DFT results

With r²SCAN, we obtain for a (010)-oriented B4C surface [Cc] a surface formation energy of 3.75 J/m2. With r²SCAN, we obtain for the (210) surface of Sr21Bi8Br18 [Fm-3m] (remark: may be polar) a surface formation energy of 0.41 J/m2. With r²SCAN, we obtain for OsW2C [R-3m] a ΔE_f of 0.16 eV atom⁻¹. Calculations on NiBi2S5 [P-1] with r2SCAN+rVV10 yield a cell volume per atom of 22.8 Å³/atom. With r2SCAN+U, we obtain for AlFe3Mn8Li4O16 [P-4m2] a stabilization energy of the most stable spin configuration found, collinear or not, relative to the trial's own configuration of 17.1 meV per magnetic atom, a noncollinear stabilization energy with the crystal structure held fixed of 15.0 meV per magnetic atom, a spin-spin angle θ_ij of the nearest noncollinear pair of 123 °, an energy gain of noncollinear order over the lowest collinear state of 17.1 meV per magnetic atom, an energy gain of noncoplanar order over the lowest coplanar or collinear state of 0.0 meV per magnetic atom and a stabilisation of the most favourable collinear or non-collinear magnetic structure with respect to FM of 215 meV per magnetic atom. Calculations on LiGa(CO3)2·10H2O [P-1] with r2SCAN+rVV10 yield a shear modulus of 16 GPa and a Young's modulus of elasticity of 41 GPa. Calculations on NbSnSe4 [P312] with r2SCAN+rVV10 yield a mass density of 5.72 g/cm^3, an E_hull (compound itself excluded from the hull) of 29 meV/atom, a cohesive energy of the solid of 4.20 eV atom⁻¹ and a density of states at the Fermi level of 0.11 per eV per atom. Calculations on a (511)-oriented cubic V4GaS8 surface with PBEsol yield a surface formation energy of 0.62 J/m2. With AMSET (on r2SCAN's bands), we obtain for Ir2Si3Te3 [R-3] (light: 450, lifetime: 1, gap: HSE06, bands: semilocal) a μ_e in the photovoltaic cell of 76.5 cm² V⁻¹ s⁻¹ and a μ_p in the cell of 564.2 cm² V⁻¹ s⁻¹. Calculations on SnBaSb2S6 [P2_1/m] with r²SCAN yield a computed energy gap of 1.15 eV. With r2SCAN+rVV10, we obtain for the (100) surface of LiSrCuGeSe4 [I-4] a surface formation energy of 0.48 J/m2. With HSE06, we obtain for BeB2O4 [Cc] a K_HSE06 of 253 GPa, a modulus of rigidity from HSE06 of 181 GPa and a HSE06 Young's modulus of 439 GPa.